Calculated properties

KHfO$_3$ in No. 15
functional: LAK
remark: doubtful: it includes the strain energy of another functional's geometry
formation enthalpy: -2.84 eV/atom

ordered InP$_{0.5}$As$_{0.25}$Sb$_{0.25}$ in No. 156
functional: r2SCAN meta-GGA
formation enthalpy: -0.30 eV/atom

Ti3Ir3SiGe2 in P-62m
functional: PET-MAD-S 1.6 (machine-learned potential)
formation enthalpy: -0.90 eV/atom

NaAuO$_2$ in No. 63
functional: HSE06 hybrid DFT
formation enthalpy: -0.69 eV/atom

Hf$_4$CN in No. 109
functional: DFT (PBEsol)
formation enthalpy: -1.02 eV/atom

Ti$_4$Ga$_5$Sn in No. 83
functional: r2SCAN meta-GGA
formation enthalpy: -0.46 eV/atom

TlGeSbBr6 in P312
functional: r²SCAN+SOC
remark: doubtful: it includes the strain energy of another functional's geometry
formation enthalpy: -0.79 eV/atom

ordered CdS$_{0.8}$Se$_{0.2}$ in No. 166
functional: r²SCAN+D4
formation enthalpy: -0.77 eV/atom

ordered MgAs$_{0.5}$P$_{3.5}$ in No. 1
functional: r²SCAN+rVV10
remark: doubtful: it includes the strain energy of another functional's geometry
formation enthalpy: -0.38 eV/atom

La$_3$Ga$_4$ in No. 71
functional: SG4
formation enthalpy: -0.67 eV/atom

Sn$_4$Se$_3$SC$_4$N$_4$F$_4$ in No. 6
functional: optPBE-vdW
formation enthalpy: -0.65 eV/atom

Pd2TeSe6 in P-31m
functional: r2SCAN meta-GGA
remark: doubtful: it relaxed to a cell whose proportions differ from the given one's by over 8%
formation enthalpy: -0.17 eV/atom